{"compound": "TaVWRu", "space_group": "P4mm", "method": "GGA-PBEsol", "bulk modulus B_0 [GPa]": 267}
{"compound": "MnGe4", "space_group": "Im-3m", "method": "MVS", "mean density of states in a window of roughly ±0.4 eV centred on E_F [states/eV per atom]": 0.422, "spin polarization ratio near the Fermi energy [%]": 22.65, "maximum local spin moment [μB]": 3.299}
{"compound": "Ge3Si", "space_group": "P-4m2", "system": "at 8 GPa", "method": "r²SCAN", "lattice constant a [Å]": 3.857, "c lattice constant [Å]": 5.444, "crystal density [g/cm3]": 5.042, "mean nearest-neighbour distance [Å]": 2.351, "smallest first-neighbour distance of germanium [Å]": 2.342, "longest Ge bond length in the first coordination shell [Å]": 2.379}
{"compound": "Ca2NI", "space_group": "P6_3/mmc", "system": "at 0.5 GPa", "method": "r²SCAN", "min. optical phonon freq. at Γ (imag. as negative) [cm⁻¹]": 53.41, "average electronic part of the relative permittivity": 5.181, "n_avg (long-wavelength limit, mean over directions)": 2.276, "birefringence (n_e − n_o)": 0.011}
{"compound": "BiSb3SeTe5", "space_group": "Cm", "method": "rVV10", "atomic volume [A^3/atom]": 33.7}
{"compound": "VOsSb", "space_group": "F-43m", "method": "GGA-PBEsol", "formation energy per atom [eV per atom]": -0.06}
{"compound": "InAlPSb", "space_group": "Pmm2", "system": "-3% biaxial strain in the (001) plane", "method": "SevenNet-l3i5+D3(BJ) (machine-learned potential)", "energy relative to the unstrained structure [meV per atom]": 12.47, "mean in-plane normal stress in the tension-positive convention [GPa]": -2.466}
{"compound": "zinc-blende AlAs", "space_group": "F-43m", "method": "PET-MAD-S 1.6 (machine-learned potential)", "formation energy per atom [eV per atom]": -0.61, "observed": "formation enthalpy -27.8 kcal/mol (298 K)"}